Calculated properties

cubic intermetallic TaCo (Pm-3m) by GGA-PBEsol (remark: not the ground state) => mean Fermi velocity ⟨vF⟩ 2.564 10⁵ m/s, spin polarization around the Fermi energy -3.13 %, elastic stiffness coefficient c44 69.07 GPa, maximum atom-resolved spin moment 1.296 μ_B
hexagonal intermetallic Mn3Sn (P63/mmc) by GGA-PBEsol => cell length a 5.366 Å, cell length c 4.248 Å, mass per unit volume 8.889 g/cm^3, average nearest-neighbour interatomic distance 2.494 Å, distance from tin to the closest atom in its first coordination shell 2.687 Å, longest center-to-vertex distance in the Sn coordination polyhedron 2.718 Å
TeSe5 (C2), at 4.5 GPa by PBE+D3(BJ) (remark: doubtful: the gap is so narrow that the bands may be crossed or inverted) => calculated Eg 0.04 eV
Ta3VO10 (Amm2) by SCAN => calculated Eg 2.29 eV